When a Zn atom (neighbours O at 1.92, 1.93 and 2.02 Å; H at 1.87 Å; nearest metal Ga at 2.93 Å; 1.87 Å from the defect) at an O vacancy holding one H (charge +1; as H on metal; the missing O was bonded to 2 In and 2 Zn; nearest metals Zn at 1.9 Å, In at 2.0 Å, In at 2.4 Å, Zn at 2.5 Å and Zn at 3.8 Å) in non-crystalline InGaZnO4 is calculated with LAK on r2SCAN geometries (remark: such values missed their lab check; a learned potential made the glass; the sign means little, as η is near 1), the zinc-67 quadrupolar coupling C_Q is -27.9 MHz and the asymmetry parameter η of the electric field gradient tensor is 0.96.